Computed values

Compound; Space group; System; Theory; Remark; Result
Zr in place of one Al atom 4.2 Å below the Al/Ru-terminated RuAl(110) surface; -; -; r2SCAN+rVV10 on rescaled rev-vdW-DF2 geometries; "the same calculation in rev-vdW-DF2 missed its lab check on pure metals; the slab may have a lower magnetic state"; Zr-for-Al substitution energy vs. solid zirconium and aluminum 0.00 eV
NO adsorbates on η2-CuAl(001) with Al/Cu termination, b < c < a axis convention; -; 1.23 nm² cell; optB88-vdW//rev-vdW-DF2; "not checked against measurements; the surface itself rearranges"; average chemisorption or physisorption energy per adsorbate at 4.1 per nm², negative if bound -2.83 eV
monoclinic zirconia; -; defect pair of a Ge atom occupying a Zr lattice site and an Y atom occupying a Zr lattice site (Ge_Zr–Y_Zr), charge 0, spin 1/2, about C1 symmetry, nucleus: O with 3 Zr at 2.06 to 2.15 Å, 2.76 Å from the atom with the most spin; PBEsol on HSE06 geometries; a lower, rearranged state exists; "isotropic ¹⁷O HFCC -2.21 MHz; electron–nuclear dipolar coupling constant T for ¹⁷O (A∥ = A_iso + 2T) -4.18 MHz; ¹⁷O quadrupole coupling constant -0.39 MHz; Voronoi spin population of the atom 0.025 electrons"
the aqueous cleavage of the Si-N bond of Si(NHSiH3)(NH2)2-NHSiH3 (a cluster model of silicon nitride) by H3PO4 with H3O⁺; -; 3 further explicit waters, etchant at 1 mol/L, its parts already together, associative path; ωB97M-V/SMD//B3LYP-D4; "this method missed its lab check; probably overstates the barrier, as another protonated group would leave first; ωB97M-V's Si-N barriers are far below those from measured etch rates"; "gas-phase electronic component of the free-energy barrier at 25 °C 100.5 kJ/mol; solvation part of ΔG_act (continuum model, T = 25 °C) -65.8 kJ/mol; ΔZPE‡ at 25 °C -2.4 kJ/mol; thermal enthalpy component of the free energy barrier at 25 °C -5.1 kJ/mol; entropic contribution (−TΔS‡) to the Gibbs free energy of activation at 25 °C 10.5 kJ/mol"
AlF3; -; recoiling Al atom, α-AlF3 structure, bonded to 6 F, 176-atom cell at 0 K, kicked along [-0.28 1 -0.72 -0.28], 24° from pointing at a bonded neighbour, on a line that passes 0.8 Å from the F atom 1.6 Å ahead, one trajectory after a recoil of 74 eV; r2SCAN molecular dynamics; -; "displacement of the primary knock-on atom from its lattice site at 3.43 fs 0.77 Å; displacement of the primary knock-on atom from its lattice site at 4.96 fs 1.06 Å; displacement of the primary knock-on atom from its lattice site at 7.29 fs 1.44 Å; displacement of the primary knock-on atom from its lattice site at 10.62 fs 1.96 Å; displacement of the primary knock-on atom from its lattice site at 16.15 fs 2.80 Å; displacement of the primary knock-on atom from its lattice site at 24.46 fs 3.96 Å"
monoclinic arsenic triselenide; P21/c, monoclinic; Li atom occupying an As lattice site (Li_As), on the 4e site with 3 Se neighbours at a mean 2.42 Å; r2SCAN+rVV10 with HSE06 band edges; -; "(2+/0) transition level above the valence band 0.49 eV; (2+/0) transition level below the conduction band 1.51 eV; (0/2−) transition level above the valence band 1.08 eV; (0/2−) transition level below the conduction band 0.92 eV"
zinc blende AlN with Ga on 8.33% of the cation sites and Y on 8.33% of the cation sites; -; stress-free, one quasi-random Al40Ga4Y4N48 cell; LDA; not checked against measurements; total energy relative to the wurtzite structure 49.3 meV per formula unit
adsorbate-free Ta (110) facet; -; "surface Ta atom (bonded to H and 10 Ta, and to C and Ga of the adsorbate; 0.1 Å above the adsorbate-free surface's top heavy atom) beside reacted GaEt3 (split into C2H5Ga (on Ta), C2H5 (on Ta), C2H4 (on Ta) and H (on Ta)), coverage 0.81 per nm²"; RPBE ΔSCF on r2SCAN+rVV10 geometries; "its lab check passed, but had no case like this; other products may be lower"; "Ta 4f7/2 binding energy (referenced to the Fermi level, calibrated to one measured line) 22.07 eV; EB(Ta 4f7/2) − EB(substrate Ta 4f7/2) 0.50 eV"
cubic InAl3As4; P-43m, cubic; Li atom occupying an In lattice site (Li_In), an ordered alloy; r2SCAN; -; "Bader charge of the Li atom in charge state -1 0.86 e; Bader charge of the Li atom in charge state -2 0.85 e"
one Mo atom adsorbed on two Co monolayers grown pseudomorphically on Rh(111); -; -; PBEsol; "the same calculation in r2SCAN+rVV10 missed its lab check on metal adatoms; it's partly embedded in the top layer; functionals disagree on its spin; the added element's arrangement is assumed"; adatom binding energy relative to the free atom (negative = bound) -5.780 eV
magnesium oxide (MgO); -; Zr atom occupying a Mg lattice site (Zr_Mg), charge 0, spin 1, about D4h symmetry, nucleus: O with 5 Mg at 1.98 to 2.12 Å and 1 Zr at 2.28 Å, 2.28 Å from the atom with the most spin, mean of 2 alike; PBEsol on HSE06 geometries; a mean over unlike nuclei or directions; "isotropic ¹⁷O HFCC -3.46 MHz; electron–nuclear dipolar coupling constant T for ¹⁷O (A∥ = A_iso + 2T) 2.94 MHz; ¹⁷O quadrupole coupling constant -0.23 MHz; Voronoi spin population of the atom 0.100 electrons"
diffusion of the pair of substitutional Sn and a vacancy on Ni sites in bulk MnP-type NiSi; -; -; r2SCAN; "not checked against measurements; the defect's lowest form includes an antisite, and might come apart"; migration energy (Em) 2.48 eV
Ge(001)-(2×1):H; -; reaction SiH3(g) + H* → SiH4(g) (abstraction by a radical) at a surface Ge atom, 2.56 nm² cell; HSE06-D3(BJ)//r2SCAN+rVV10; "r2SCAN+rVV10 missed its lab check on barriers; no saddle was found"; effective energy barrier including the desorption step (largest climb from any state to any later state) 0.34 eV
H_i close to the Si(111)–Si3N4 boundary; -; 1.3 Å into the amorphous Si3N4 from interface 2, bonded to 1 N at charge +1, bonded to 1 N at charge -1, Fermi level at the VBM of Si, against H2 molecules; r2SCAN; "one site in one model; its rebonding leaves an atom further out short of a bond; the H stays a proton, with its electrons on the stack's own atoms; not checked against measurements"; formation energy of the defect with charge q = 0 0.60 eV
gaseous GaMe2(NEt2); -; name: (diethylamido)dimethylgallium; binary-encounter-Bethe (BEB) theory on G0W0 levels//ωB97X-D3(BJ); not checked against measurements; "total electron impact ionisation cross-section at 70 eV 24.3 Å²; total electron impact ionisation cross-section at 100 eV 23.6 Å²; total electron impact ionisation cross-section at 200 eV 18.8 Å²; total electron impact ionisation cross-section at 500 eV 11.2 Å²; total electron impact ionisation cross-section at 1000 eV 6.90 Å²"
the reaction AlH(CH3)2* → AlH(CH3)* + CH3* on Al/Rh-terminated RhAl(110) precovered with 15.8 Rh per nm²; -; 1.01 nm² cell; harmonic transition-state theory on r2SCAN+rVV10//rev-vdW-DF2; "the same calculation in rev-vdW-DF2 missed its lab check on clean surfaces' barriers; the barrier may be far too high, as the top wasn't joined to the reactant; no saddle, as the path falls straight to the products"; base-10 logarithm of the reactive sticking coefficient at 300 °C 0.0